Crystal	Symmetry	Case	Method	Remark	Result
interstitial Rh in amorphous Al₂O₃	-	charge q = +3, EF − E_VBM = Eg/2, mean of the per-cell minimum-energy sites	HSE06 on r²SCAN geometries	not checked against measurements; a learned potential made the glass	dissolution energy with respect to a free Rh atom -0.20 eV
orthorhombic NiSi	#62	Au interstitial	optB86b-vdW on r²SCAN geometries	not checked against measurements; it pushes an atom of Ni off its site	heat of solution of Au from bulk gold 2.17 eV
interstitial W in amorphous Ta₇₅Si₂₅	-	starting positions at the largest voids, after relaxation, mean over sites	PBEsol on r²SCAN geometries	not checked against measurements; a learned potential made the glass	heat of solution relative to bulk W 1.43 eV
interstitial Mo in amorphous HfAl₂O₅	-	charge q = +4, EF − E_VBM = Eg/2, mean of the per-cell minimum-energy sites	r²SCAN	not checked against measurements; a learned potential made the glass; the glass settled further in some cells	heat of solution relative to bulk Mo 2.86 eV; dissolution energy with respect to a free Mo atom -2.76 eV
interstitial Mg in amorphous LaAlO₃	-	charge state q = 0, lowest-energy site per supercell, averaged over supercells	HSE06 on r²SCAN geometries	not checked against measurements; a learned potential made the glass; charge or spin leaves the guest in some cells; an electronic state is unsure	dissolution energy with respect to a free Mg atom -0.39 eV
SiO₂ in the amorphous state	-	one Ne atom, most stable location in one simulation box, center-to-nearest-atom distance in undisturbed glass: 2.82 Å, shortest contact: Ne···O 2.84 Å	rev-vdW-DF2 on r²SCAN+rVV10 geometries	not checked against measurements; a learned potential made the glass	E_sol (vs. free gas, < 0 if bound) -0.07 eV
orthorhombic RhSi	#62	O interstitial, energetically most favorable site, O supplied by H₂O precursor, H₂ given off	RPBE on rescaled r²SCAN geometries	not checked against measurements	solution energy E_sol excluding zero-point energy 3.01 eV; energy of dissolution (r2SCAN ZPVE included) 2.80 eV
cubic ScAl	#221	F interstitial, ground-state configuration, F adjacent to 2 Al and 4 Sc, F₂ gas as the F reservoir	r²SCAN	not checked against measurements	solution energy E_sol excluding zero-point energy -3.13 eV; ZPE-corrected solution energy -3.12 eV
NiAl	Pm-3m	Co on Al's site, rich limits set by the pure elements or spontaneous vacancies, ignoring other compounds	PBEsol on r²SCAN geometries	not checked against measurements	Co impurity formation energy in the Ni-rich limit, referenced to bulk Co 0.43 eV; Co impurity formation energy in the Al-rich limit, referenced to bulk Co 1.55 eV
interstitial Li in amorphous La₂O₃	-	charge q = +1, EF − E_VBM = Eg/2, mean of the per-cell minimum-energy sites	DD-PBE0 on r²SCAN geometries	not checked against measurements; a learned potential made the glass; the glass settled further in some cells	dissolution energy with respect to a free Li atom -3.58 eV
P-doped amorphous SiO2 (PSG) with eight Si atoms for every P atom (simulation cell Si₃₂P₄O₇₄)	-	one CH4 molecule, most stable location in one simulation box, center-to-nearest-atom distance in undisturbed glass: 3.27 Å, shortest contact: H···O 2.67 Å	rev-vdW-DF2 on r²SCAN+rVV10 geometries	not checked against measurements; the glass is a bond-switching model	E_sol (vs. free gas, < 0 if bound) -0.35 eV
La₂O₃ in the amorphous state	-	one H2O molecule, most stable location in one simulation box, center-to-nearest-atom distance in undisturbed glass: 2.51 Å, shortest contact: H···O 1.54 Å	r²SCAN+rVV10	not checked against measurements; a learned potential made the glass; for the intact gas, which may also react with the glass	E_sol (vs. free gas, < 0 if bound) -1.00 eV; zero-point energy (ZPE) contribution to the energy of solution 0.08 eV